DFT results

compound & symmetry & theory & result \\
\hline
TiTaVRh & #99 & DFT-r2SCAN & bulk modulus 176 GPa \\
Hf$_{4}$TiZn$_{5}$ & #123 & DFT-r2SCAN & mean Bader charge (Hf) 1.06 e; mean Bader charge (Ti) 1.07 e; mean Bader charge (Zn) -1.06 e \\
PtC10N2H8Cl2F2 & P-1 & r2SCAN+rVV10 & nearest neighbours (H–C) 1.08 Å; nearest neighbours (C–F) 1.34 Å; nearest neighbours (N–C) 1.34 Å; nearest neighbours (N–Pt) 2.01 Å; nearest neighbours (Pt–Cl) 2.30 Å \\
Nb$_{14}$VMo & #123 & DFT-r2SCAN & net moment 0.0 μB/atom \\
fluorite-type NiSi$_{2}$ & - & DFT-r2SCAN & permittivity at 633 nm (ε1) 13; permittivity at 633 nm (ε2) 11 \\
C$_{15}$H$_{20}$Cl$_{2}$NRh & #11 & r2SCAN+rVV10 & electrons per atom (filled shells, N 2p) 3.5; band centre from the valence band top (filled shells, N 2p) -5.61 eV; electrons per atom (filled shells, H 1s) 0.7; band centre from the valence band top (filled shells, H 1s) -5.66 eV; electrons per atom (filled shells, Rh 4d) 7.7; band centre from the valence band top (filled shells, Rh 4d) -1.86 eV \\
BaSc$_{2}$Sb$_{2}$O & #123 & r2SCAN+rVV10 & computed band gap 0.0 eV \\
V$_{5}$O$_{4}$(BO$_{3}$)$_{2}$ & #18 & DFT-HSE06 & computed least direct gap 1.71 eV \\